Simulation summary

Formula & Space group & System & Functional & Result \\
\hline
BaAg$_2$MnO$_6$ & Pnma & - & r2SCAN meta-GGA & density 5.49 g/cm³; energy above competing phases 123 meV/atom; cohesive energy 4.07 eV/atom \\
rock-salt lead polonide & - & (311) face & r²SCAN+rVV10 & surface energy 0.44 J/m² \\